Simulation summary

[r2SCAN] Lu4Ti3O12 in R-3, #148, -1% (0001) biaxial strain: mean electron effective mass = 1.54 electron masses
[PBE] Y2Ga2AlN5 in I4mm, #107: mean electron effective mass = 0.24 electron masses
[PBE] NaLiSb2F12 in R-3m, #166, (10-10) plane strained biaxially by +1.6%, remaining dimensions unchanged: mean electron effective mass = 0.98 electron masses
[PBE+D3(BJ)] NaAgGeS3 in P2_1, #4: mean electron effective mass = 0.29 electron masses
[PBE] HfSnCl8 in P2, #3, uniaxial ε_[100] = -4.5%, ε_⊥ = 0: mean electron effective mass = 2.43 electron masses
[LDA] AlIn3O6 in R3: mean electron effective mass = 0.22 electron masses
[PBE] cubic spinel zinc indate, uniaxially strained by +2% along [111]: mean electron effective mass = 0.17 electron masses
[PBEsol] HfZr2TiO8 in I-42m, #121, uniaxially strained by +1.5% along [110] (remark: doubtful): mean electron effective mass = 2.86 electron masses
[revPBE+D3(BJ)] chalcopyrite copper aluminum disulfide, uniaxial ε_[100] = +2%, ε_⊥ = 0: mean electron effective mass = 0.20 electron masses [measured: unstrained CuAlS2 (I-42d): electron mass = 0.12 m_e (single crystal, exciton reflectivity analysis)]
[TPSS] thortveitite-type In2Ge2O7 in C2/m, -1% uniaxial strain along [010]: mean electron effective mass = 0.24 electron masses
[PBE] BAlAsSb in R3m, #160: mean electron effective mass = 0.34 electron masses
[LDA] ScInN2 in P4/mmm, #123, uniaxially strained by +1% along [110] (remark: doubtful): mean electron effective mass = 0.23 electron masses
[PBE] Mg2CdZn2O5 in R3m, #160, +1.5% (10-10) biaxial strain: mean electron effective mass = 0.19 electron masses
[WC] Al4P3As in R3m, #160, uniaxially strained by -0.5% along [11-20] (remark: doubtful): mean electron effective mass = 0.32 electron masses
[PBE+D3] CaCd2P2 in P-3m1: mean electron effective mass = 0.11 electron masses
[r²SCAN+rVV10] SnGeS4 in P-3m1, #164: mean electron effective mass = 0.41 electron masses
[PBEsol] CdSnO3 in R32, +1.6% biaxial strain in the (11-20) plane: mean electron effective mass = 0.14 electron masses
[PBEsol] YScGa2O6 in P-3m1, #164, -3% (10-10) biaxial strain: mean electron effective mass = 0.37 electron masses
[r²SCAN+D3(BJ)] zinc oxide in R-3m, #166: mean electron effective mass = 0.22 electron masses [measured: ZnO (phase not stated): electron mass = 0.24 m_e (single crystal, bare mass, above LO phonon frequency, Faraday effect)]
[PBEsol] SnSi4C5 in I-4m2: mean electron effective mass = 0.29 electron masses
[r2SCAN] Mg2SnSiO6 in R3: mean electron effective mass = 0.40 electron masses
[AM05] Mg2Ge2N3Cl3 in R3, #146: mean electron effective mass = 0.40 electron masses
[MS2] Al2PSb in P3m1, #156, uniaxially strained by -0.5% along [11-20]: mean electron effective mass = 0.19 electron masses
[PBE+D3(BJ)] Mo3WS8 in Imm2, #44, +0.5% (010) biaxial strain (remark: doubtful): mean electron effective mass = 0.60 electron masses